[r²SCAN+rVV10] NiGeSe3 in C2/m: mean on site force constant (Ni) = 167 N/m, mean on site force constant (Ge) = 214 N/m, mean on site force constant (Se) = 142 N/m
[r²SCAN] half-Heusler BiNiGd: mean on site force constant (Gd) = 128 N/m, mean on site force constant (Ni) = 71 N/m, mean on site force constant (Bi) = 129 N/m
[r²SCAN+rVV10] Bi3Ba4KO in I4/mcm, at 300 K: median free path (heat carriers) = 28 nm, median speed (heat carriers) = 1.6 km/s, median lifetime (heat carriers) = 16 ps
[r²SCAN+SOC] CdHgSeS in R3m, free holes (remark: The undoped crystal's own electrons and holes change the coefficient by 10 μV/K or more up to 10¹⁸ per cm³ at 300 K, up to 10¹⁹ at 600 K and up to 10²⁰ at 900 K, and the second set's often at heavier doping and lower temperature too. Those values, of which some even have their sign reversed, hang on the gap, and on giving electrons and holes the same relaxation time. r2SCAN usually makes a gap too narrow. HSE06 gives these bands a gap of 0.58 eV): Seebeck coefficient at 300 K (doping 1e+18 per cm³) = 327 μV/K, Seebeck coefficient at 300 K (doping 1e+19 per cm³) = 245 μV/K, Seebeck coefficient at 300 K (doping 1e+20 per cm³) = 127 μV/K, Seebeck coefficient at 300 K (doping 1e+21 per cm³) = 44 μV/K